First-principles data

Crystal, Symmetry, Case, Method, Result, experimental value
Pt2NiGa, P4/mmm, +4.5% shear strain between [001] and [100], DFT (PBEsol), density of states within about 0.2 eV of the Fermi level 0.849 states/eV per atom; mean Fermi velocity 2.846 10⁵ m/s; spin polarisation near the Fermi level -7.96 %; largest spin moment on one atom 0.272 μB; energy relative to the unstrained cell 9.024 meV/atom; shear stress 4.586 GPa, -
RuW₃CN₃, "Amm2, orthorhombic", -, DFT (PBEsol), density of states within about 0.2 eV of the Fermi level 0.511 states/eV per atom, -
MgRh2, Fd-3m, -, hybrid DFT (HSE06), density of states within about 0.2 eV of the Fermi level 0.619 states/eV per atom, -
CoB, "Cmcm, orthorhombic", +1.12% shear strain between [010] and [100], hybrid DFT (HSE06), density of states within about 0.2 eV of the Fermi level 0.178 states/eV per atom; mean Fermi velocity 4.639 10⁵ m/s; energy relative to the unstrained cell 0.539 meV/atom; shear stress 2.048 GPa, -
Ir2CuAl, P4mm, -, DFT (PBEsol), density of states within about 0.2 eV of the Fermi level 0.762 states/eV per atom; mean Fermi velocity 3.461 10⁵ m/s; shear modulus (Hill average) 101.0 GPa; Young's modulus (Hill average) 266.5 GPa; elastic constant C11 349.6 GPa; elastic constant C12 181.3 GPa, -
LaCuGe3, I4mm, -, DFT (r2SCAN), "density of states within about 0.2 eV of the Fermi level 0.324 states/eV per atom; Drude plasma energy (mean over directions) 5.807 eV; Drude plasma energy (in the basal plane) 6.840 eV; Drude plasma energy (along c) 2.758 eV; resistivity times mean free path, ρλ (mean over directions) 13.78 10⁻¹⁶ Ω m²; resistivity times mean free path, ρλ (in the basal plane) 10.25 10⁻¹⁶ Ω m²", -
PtNiCu₂Al₄, "Pmmm, orthorhombic", -, DFT (PBEsol), density of states within about 0.2 eV of the Fermi level 0.235 states/eV per atom; shear modulus (Hill average) 62.80 GPa; Young's modulus (Hill average) 166.3 GPa; Poisson's ratio (Hill average) 0.324; longitudinal speed of sound in a polycrystal 5.556 km/s; transverse speed of sound in a polycrystal 2.833 km/s, -
Mg₂PtPd, "Cmmm, orthorhombic", -, DFT (r2SCAN), "density of states within about 0.2 eV of the Fermi level 0.215 states/eV per atom; mean Fermi velocity 10.50 10⁵ m/s; Drude plasma energy (mean over directions) 6.755 eV; resistivity times mean free path, ρλ (mean over directions) 13.04 10⁻¹⁶ Ω m²", -
NiAs-type CrTe, "P6₃/mmc, hexagonal", -, r²SCAN+rVV10, density of states within about 0.2 eV of the Fermi level 0.363 states/eV per atom; mean Fermi velocity 4.175 10⁵ m/s; spin polarisation near the Fermi level 98.92 %; largest spin moment on one atom 3.979 μB, "ordered moment = 2.45 μB (NiAs type, for Cr)"
VRhSb, F-43m, -, r²SCAN+SOC, "density of states within about 0.2 eV of the Fermi level 0.690 states/eV per atom; largest spin moment on one atom 1.265 μB; largest orbital moment on one atom, in size 0.022 μB", -
Pt₂Ni₂CuRu₃, "Fmmm, orthorhombic", +1% biaxial strain in the (001) plane, DFT (r2SCAN), "density of states within about 0.2 eV of the Fermi level 1.510 states/eV per atom; energy relative to the unstrained cell 2.575 meV/atom; mean in-plane stress, positive in tension 2.939 GPa", -
Ti₃Ir₂Pt, "P4/mmm, tetragonal", +1.2% biaxial strain in the (001) plane, mBEEF, "density of states within about 0.2 eV of the Fermi level 0.936 states/eV per atom; mean in-plane stress, positive in tension 4.468 GPa", -